Calculated properties

rev-vdW-DF2 gives the SiH3Br–ScSi(010) adsorption system (scandium/silicon surface termination, Miller indices in the c < a < b setting) (remark: some starts fell apart, so it may be short-lived) a zero-point energy change on adsorption (ΔZPE) of -0.07 eV, a net adsorbate charge (Bader partitioning of the electron density) of -1.20 e, a ΔWF on adsorption, 1.16 nm² per adsorbate of 0.81 eV and a highest harmonic vibrational frequency of the adsorbate of 2046 cm⁻¹.
rev-vdW-DF2 gives Al(Me-amd)Cl2 adsorbed on Al-terminated NiAl(100) (Me-amd: N,N'-dimethylacetamidinate) a zero-point energy change on adsorption (ΔZPE) of 0.01 eV, a net adsorbate charge (Bader partitioning of the electron density) of -2.86 e, a ΔWF on adsorption, 1.0 nm² per adsorbate of 0.12 eV and a highest harmonic vibrational frequency of the adsorbate of 3036 cm⁻¹.
rev-vdW-DF2 gives HMe-amd adsorbed on Al/Cu-terminated θ-CuAl2(101) (HMe-amd: N,N'-dimethylacetamidine) a zero-point energy change on adsorption (ΔZPE) of 0.06 eV, a net adsorbate charge (Bader partitioning of the electron density) of -0.15 e, a ΔWF on adsorption, 1.41 nm² per adsorbate of -1.24 eV and a highest harmonic vibrational frequency of the adsorbate of 3281 cm⁻¹.
rev-vdW-DF2 gives SiF3CH3 adsorbed on the Co/Si-terminated CoSi2(110) surface a zero-point energy change on adsorption (ΔZPE) of 0.01 eV, a net adsorbate charge (Bader partitioning of the electron density) of -0.06 e, a ΔWF on adsorption, 1.21 nm² per adsorbate of -0.02 eV and a highest harmonic vibrational frequency of the adsorbate of 3037 cm⁻¹.
rev-vdW-DF2 predicts that AlCp adsorbed on Al-terminated Ni2Al3(10-11) has a zero-point energy change on adsorption (ΔZPE) of 0.02 eV, a net adsorbate charge (Bader partitioning of the electron density) of -0.03 e, a ΔWF on adsorption, 1.21 nm² per adsorbate of -0.03 eV and a highest harmonic vibrational frequency of the adsorbate of 3153 cm⁻¹.
rev-vdW-DF2 predicts that SiClF3 adsorbed on the Si-terminated HfSi(210) surface (b < c < a) has a zero-point energy change on adsorption (ΔZPE) of 0.02 eV, a net adsorbate charge (Bader partitioning of the electron density) of -0.08 e, a ΔWF on adsorption, 1.07 nm² per adsorbate of -0.31 eV and a highest harmonic vibrational frequency of the adsorbate of 975 cm⁻¹.
rev-vdW-DF2 predicts that CH3CCH adsorbed on Si/Ti-terminated Ti5Si3(0001) (remark: the program warned about an electronic state) has a zero-point energy change on adsorption (ΔZPE) of 0.06 eV, a net adsorbate charge (Bader partitioning of the electron density) of -1.66 e, a ΔWF on adsorption, 1.44 nm² per adsorbate of -0.33 eV and a highest harmonic vibrational frequency of the adsorbate of 2999 cm⁻¹.
rev-vdW-DF2 gives Al(C2H5)2(CH3O) adsorbed on Al-terminated D023-ZrAl3(110) (remark: some starts fell apart, so it may be short-lived) a zero-point energy change on adsorption (ΔZPE) of 0.01 eV, a net adsorbate charge (Bader partitioning of the electron density) of -1.07 e, a ΔWF on adsorption, 1.47 nm² per adsorbate of -0.36 eV and a highest harmonic vibrational frequency of the adsorbate of 3027 cm⁻¹.